Simulation summary

[r2SCAN] AlWO4 (space group Pmmm): ρ = 7.46 g/cm3, energy relative to competing phases = 241 meV atom⁻¹, atomisation energy per atom = 6.29 eV/atom, total DOS at the Fermi energy = 0.16 per eV per atom [experimental value: AlWO4 (C2/m): density = 7.69 g/cm³ (single crystal)]
[r2SCAN] Cr1 S3 Th1 (space group Pnma, no. 62): ρ = 6.07 g/cm3, energy relative to competing phases = -8 meV atom⁻¹, atomisation energy per atom = 5.41 eV/atom
[r2SCAN] Li4P4O8N4H4·4H2O (space group P-1): ρ = 1.99 g/cm3, energy relative to competing phases = 64 meV atom⁻¹, atomisation energy per atom = 4.30 eV/atom
[r²SCAN+U] Cr1 K1 O8 S2 (space group P3̄, no. 147): ρ = 2.98 g/cm3
[r2SCAN] spinel NiRh₂S₄: ρ = 5.75 g/cm3, energy relative to competing phases = -3 meV atom⁻¹, atomisation energy per atom = 4.50 eV/atom, total DOS at the Fermi energy = 0.50 per eV per atom
[r²SCAN+rVV10] Br6 Cs3 Sb1 (space group Fm3̄m, no. 225): ρ = 3.68 g/cm3, energy relative to competing phases = 103 meV atom⁻¹, atomisation energy per atom = 2.86 eV/atom
[r2SCAN] La3Pd4Ge4 (space group Immm): ρ = 8.00 g/cm3, energy relative to competing phases = -4 meV atom⁻¹, atomisation energy per atom = 4.94 eV/atom, total DOS at the Fermi energy = 0.64 per eV per atom
[r2SCAN] CaMn2 (space group P63/mmc): ρ = 3.83 g/cm3, energy relative to competing phases = 82 meV atom⁻¹, atomisation energy per atom = 2.76 eV/atom, total DOS at the Fermi energy = 0.49 per eV per atom
[r2SCAN] As2 Fe1 Ga1 (space group I4̄2d, no. 122): ρ = 5.17 g/cm3, energy relative to competing phases = 172 meV atom⁻¹, atomisation energy per atom = 3.42 eV/atom
[PBE] WNi2Os3 (space group P21/m), no spin: ρ = 17.93 g/cm3, atomisation energy per atom = 7.19 eV/atom, total DOS at the Fermi energy = 0.81 per eV per atom
[r2SCAN] Gd1 In4 Rh5 (space group P4/m, no. 83): ρ = 10.94 g/cm3, energy relative to competing phases = 7 meV atom⁻¹, atomisation energy per atom = 4.68 eV/atom, total DOS at the Fermi energy = 0.31 per eV per atom
[r²SCAN+rVV10] AgVCl6 (space group P42/m): ρ = 3.35 g/cm3, energy relative to competing phases = 25 meV atom⁻¹, atomisation energy per atom = 3.11 eV/atom